Simulation summary

Within PBEsol+DMFT, a neutral Sr-on-Gd antisite in Sr2GdRuO6 [P21/c] (40-atom cell) (remark: not the ground state) is found to have a maximum long-time d-shell magnetic moment in the paramagnetic phase of 2.282 μB and a maximum instantaneous local moment of a d shell of 2.626 μB. As incorporated on the Si sublattice (As$_{Si}$) in tetragonal MoNi$_{2}$Si$_{2}$ [#127] (1 of 12 replaced) was studied in PBEsol+DMFT, where its maximum long-time d-shell magnetic moment in the paramagnetic phase equals 0.080 μB and its maximum instantaneous local moment of a d shell equals 1.741 μB. S incorporated on the Se sublattice (S$_{Se}$) (site 1 of 3) in monoclinic Cr$_{7}$Se$_{8}$ [#12] (1 of 16 replaced) was studied in PBEsol+DMFT, where its maximum long-time d-shell magnetic moment in the paramagnetic phase equals 3.621 μB and its maximum instantaneous local moment of a d shell equals 3.816 μB. Within PBEsol+DMFT, Al substituting for Fe (next to 4 Fe, 2 Pd and 6 Pt) in Fe5Pt4Pd [P2/m] (1 in 20) is found to have a maximum long-time d-shell magnetic moment in the paramagnetic phase of 2.783 μB and a maximum instantaneous local moment of a d shell of 2.944 μB.